Calculated properties

## H interstitial near the amorphous Al2O3/amorphous SiO2 interface, 0.7 Å into the amorphous SiO2 from interface 1, bonded to 1 O at charge +1, bonded to 2 Al at charge -1
HISS results
remark: one site in one model; a metastable level in HSE06; its depth differs with its charge; the same calculation in HSE06 missed its lab check
defect level (0/-1) above EV of a-Al2O3: 2.78 eV

## amorphous Si40O40N18C10H14 cell representing SiOCN with 11 at.% H, reaction Si-C + CH3OH → Si-OCH3 + H-C of one molecule with one Si-C bond, at one 1.88 Å bond picked as typical, with the attacked Si bonded to 2 O, 1 N and 1 C, and the leaving C to 2 H and 2 Si at angles of 106°, 106° and 129° to the bond, with the molecule beside it, before it reacts
r2SCAN+rVV10 results
remark: the glass is a bond-switching model
attacked-Si Bader charge: 3.10 e
AIM charge on the departing carbon atom: -1.50 e
q_Bader(O of the molecule): -1.18 e
q_Bader(transferred H): 0.62 e

## amorphous indium gallium zinc oxide with an atomic ratio of In:Ga:Zn = 1:3:2, Zn atom (bonded to 4 O; 3.70 Å from the defect) at interstitial H (charge -1; as H on metal; nearest metals Zn at 1.6 Å, Ga at 1.9 Å, Ga at 2.7 Å, Zn at 2.7 Å and Zn at 3.6 Å)
HSE06 on r2SCAN geometries results
remark: such values missed their lab check; a learned potential made the glass; usually not the lowest form at this charge
⁶⁷Zn C_Q: -14.5 MHz

## amorphous indium gallium zinc oxide with an atomic ratio of In:Ga:Zn = 1:4:1, Zn atom (with a share of the trapped electrons; neighbours O at 1.96, 1.99 and 2.04 Å; nearest metal Ga at 2.39 Å; 4.61 Å from the defect) at an O vacancy holding one H (charge -1; as H on metal; the missing O was bonded to 1 In, 1 Ga and 2 Zn; nearest metals Zn at 1.9 Å, Zn at 2.0 Å, Ga at 2.2 Å, In at 2.2 Å and Ga at 3.4 Å)
r2SCAN ΔSCF results
remark: not checked against measurements; a learned potential made the glass; metals trap two of the electrons, and in HSE06 such forms are almost never as stable as charge +1; includes a lasting rearrangement of the glass; without the cell's charged background, about 0.2 eV higher per unit of positive charge
EB(Zn 2p) − ⟨EB(Zn 2p, defect-free film)⟩: -0.04 eV

## otherwise H-covered GaN(0001), reaction In(CH3)3(g) + NH2* → NH(In(CH3)2)* + CH4(g) (exchange with a surface group; the two bonds swap partners) at a surface Ga atom, H on three top atoms in four, a neighbouring Ga bears H, 1.05 nm² cell
rev-vdW-DF2//r2SCAN+rVV10 results
remark: not checked against measurements; a higher saddle may lie on the way; the saddle covers only a later part of the step; the saddle covers only part of the step; the surface rearranged as it relaxed
reverse activation barrier with an intermediate as starting state: 0.65 eV

## second intermediate in the aqueous oxidation of the Si-P bond of Si(OH)3-PH2 (a cluster model of phosphorus-doped silicon) by peracetic acid, 3 further explicit waters, etchant at 1 mol/L, multistep oxidation; at this point: adduct after the oxidant has split
ωB97M-V/SMD//B3LYP-D4 results
Wiberg bond order (WBO) of the silicon–phosphorus bond to the leaving group: 0.69
IAO charge on the central Si atom: 1.65 e
IAO charge on the leaving P: 0.90 e

## HfO2 in Pca21, Si on Hf's site next to interstitial O, charge 0, C1 symmetry, atom: the defect's O, with 1 O, 1 Si and 1 Hf as neighbours
DFT (r2SCAN) results
remark: the structure may be metastable in r2SCAN
on-site force constant along the stiffest axis (all other atoms fixed): 38.3 eV/Å²
on-site force constant along the intermediate principal axis (all other atoms fixed): 17.7 eV/Å²
smallest eigenvalue of the on-site force-constant matrix with all other atoms held fixed: 4.50 eV/Å²

## amorphous InGaZnO4 of low density (4.75 g/cm³), O atom (neighbours In at 2.06 Å (which has 4 O), In at 2.16 Å (5 O), Zn at 2.16 Å (4 O), In at 2.34 Å (6 O); 2.42 Å from the defect) at an O vacancy (charge +2; the missing O was bonded to 2 In and 2 Zn; nearest metals Zn at 1.9 Å, Zn at 2.3 Å, In at 2.3 Å, In at 3.0 Å and Zn at 3.3 Å), 1 eV broadening, energy scale calibrated to ZnO's measured peak
LAK with a full core hole on r2SCAN geometries results
remark: such values missed their lab check; a learned potential made the glass; the structure isn't a minimum in HSE06; includes a lasting rearrangement of the glass
O K-edge absorption onset at a cross section of 0.25 Mb: 531.13 eV
center of mass of the O K-edge XAS spectrum between 528 and 548 eV: 538.10 eV
O K-edge XAS peak position (1st of 2 peaks): 533.3 eV
E_peak (O K-edge XAS, 2nd of 2 peaks): 538.2 eV